Calculated properties

hybrid DFT (HSE06) predicts that V_O with added H near the a-HfO2/a-In3GaZn2O8 interface (within non-crystalline In3GaZn2O8, 1.2 Å from interface no. 1) (remark: one site in one model; the glass itself may hold the carrier; the passivant doesn't stay bonded at the defect; this method missed its lab check) has a Fermi level above the amorphous In3GaZn2O8 VBM at which charge states +2 and +1 have equal formation energy of 1.38 eV.
HISS predicts that defect complex V_In + 2 H near the heterointerface of an amorphous Al2O3 film on amorphous In3GaZn2O8 (within non-crystalline In3GaZn2O8, 2.3 Å from interface no. 1) (remark: one site in one model; a metastable level in HSE06; the same calculation in HSE06 missed its lab check) has a Fermi level above the amorphous In3GaZn2O8 VBM at which charge states 0 and -1 have equal formation energy of 1.33 eV.